## the reaction Ru(Me-amd)(CO)2* → Ru(CO)2* + Me-amd* on Ru(10-11), Me-amd: N,N'-dimethylacetamidinate
r2SCAN+rVV10//rev-vdW-DF2 results
remark: the same calculation in rev-vdW-DF2 missed its lab check
intrinsic activation energy of the surface step, from the adsorbed reactant: 0.51 eV